According to DD-RSH-CAM, a Sr substitutional on Si (SrSi) in beta-SiC has a shortest Sr–C separation, defect charge +2 of 2.33 Å, an off-centre displacement of the Sr atom at charge +2 of 0.04 Å, a shortest Sr–C separation, defect charge +1 of 2.32 Å, an off-centre displacement of the Sr atom at charge +1 of 0.18 Å, a shortest Sr–C separation, defect charge 0 of 2.30 Å and an off-centre displacement of the Sr atom at charge 0 of 0.22 Å.